Simulation summary

1. amorphous HfO<sub>2</sub> with 6.7 OH per 100 Å² of surface, H2O adsorbed on a full inhibitor layer of pyrrole (bound by pyrrole + OH* → C4H4N* + H2O; 3.3 per nm²), 1.19 nm² of surface per supercell: rev-vdW-DF2//r2SCAN+rVV10 (remark: r2SCAN+rVV10 missed its lab check on layers' densities and losses; one patch of a glass that a learned potential made) E<sub>ads</sub> of the molecule (negative = bound) -0.93 eV
2. amorphous Al<sub>2</sub>O<sub>3</sub> with 7.2 OH per 100 Å² of surface, bis(cyclopentadienyl)ruthenium adsorbed, 1.11 nm² of surface per supercell: r2SCAN+rVV10 (remark: not checked against measurements; one patch of a glass that a learned potential made; the slab has a lower form) E<sub>ads</sub> of the molecule (negative = bound) -0.90 eV
3. clean (100) surface of TiN, MoCl5 adsorbed on a full inhibitor layer of butanethiol (bound by BuSH → C4H9S* + ½ H2; 5.6 per nm²), less one molecule per cell,, 1.78 nm² of surface per supercell: rev-vdW-DF2//r2SCAN+rVV10 (remark: not checked against measurements; the adsorbed precursor is ionized, so this holds only at about one per cell; the reference layer relaxed to a lower form) E<sub>ads</sub> of the molecule (negative = bound) -0.91 eV
4. amorphous SiO<sub>2</sub> with 4.1 OH per 100 Å² of surface, bis(ethylcyclopentadienyl)ruthenium adsorbed on a full inhibitor layer of 1,2,4-triazole (bound by triazole + OH* → C2H2N3* + H2O; 3.4 per nm²), 1.45 nm² of surface per supercell: HSE06-D3(BJ)//r2SCAN+rVV10 (remark: not checked against measurements; one patch of a glass that a learned potential made; the slab has a lower form) E<sub>ads</sub> of the molecule (negative = bound) -0.83 eV